Simulation summary

## Sc2SeTe2 in R-3m
optB88-vdW results
calculated band gap: 0.00 eV